First-principles data

Task: estimate the PBEsol ΔSCF on r2SCAN+rVV10 geometries result for a C atom (bonded to 3 H and Si; C-Si 1.85 Å; one of 5 alike) of intact adsorbed SiMe3(NHSiMe3) on bare β-Si3N4(0001) (coverage 0.67 per nm²) (remark: its lab check passed, but had no case like this; the surface is metastable, as it has a lower form; at best metastable, as a reacted form is lower).
Answer: E$_{B}$(C 1s) (adsorbate-free surface E$_{vac}$ = 0, calibrated to one experimental line) 290.26 eV